{"compound": "O at the Σ19 (116)[1-10] symmetric tilt grain boundary in bcc Mo", "system": "one solute atom per 0.61 nm²", "method": "r2SCAN", "remark": "not checked against measurements", "free surface segregation energy of an interstitial solute relative to bulk Mo, solute left in place on cleaving (< 0 when bound) [eV]": -3.80}